Computed values

HfS<sub>2</sub> (P-3m1) with Re replacing 2.08% of the Hf atoms, i.e. 3.1×10²⁰ Re atoms per cm³ (bulk layered crystal, periodic array of neutral dopants, at the undoped r2SCAN+rVV10 lattice, no spin-orbit coupling) was studied in TASK on r2SCAN+rVV10 geometries (remark: not checked against measurements; one dopant per cell can't show mixed charge states), where its number of mobile carriers per dopant in the bands of the host equals 0.00.

Within LAK on r2SCAN geometries, cubic BN (F-43m) with C at 3.12% of the B positions and a dopant density of 2.7 × 10²¹ /cm³ (periodic array of neutral dopants, at the undoped r2SCAN lattice, site symmetry 3m, no spin-orbit coupling) (remark: not checked against measurements; one dopant per cell can't show mixed charge states) is found to have a number of mobile carriers per dopant in the bands of the host of 0.00.

rutile GeO<sub>2</sub> (P42/mnm) with Sn at 2.08% of the Ge positions and a dopant density of 7.5 × 10²⁰ /cm³ (periodic array of neutral dopants, at the undoped r2SCAN lattice, no spin-orbit coupling) was studied in LAK on r2SCAN geometries (remark: not checked against measurements), where its number of mobile carriers per dopant in the bands of the host equals 0.00.

hexagonal AlN (P63mc) with Te substituting for 2.78% of the N atoms (1.3×10²¹ cm⁻³) (periodic array of neutral dopants, at the undoped r2SCAN lattice, site symmetry m, no spin-orbit coupling) was studied in r²SCAN (remark: not checked against measurements; one dopant per cell can't show mixed charge states), where its number of mobile carriers per dopant in the bands of the host equals 0.00.

bulk GaAs (F-43m) in which 1.56% of the gallium sites are occupied by aluminum (impurity density 3.4×10²⁰ cm⁻³) (periodic array of neutral dopants, at the undoped r2SCAN lattice, no spin-orbit coupling) was studied in r²SCAN (remark: not checked against measurements), where its number of mobile carriers per dopant in the bands of the host equals 0.00.